Q: What does r2SCAN give for SnCs2F6 [Fm-3m]?
A: The density is 4.30 g/cm3, the formation energy ΔEcp relative to the most competing phases is 19 meV per atom and the crystal binding energy relative to isolated atoms is 4.10 eV/atom.

Q: What does DD-r²SCANH with spin-orbit coupling give for BeZn2MgTe4 [I-4]?
A: The calculated band gap Eg is 2.94 eV.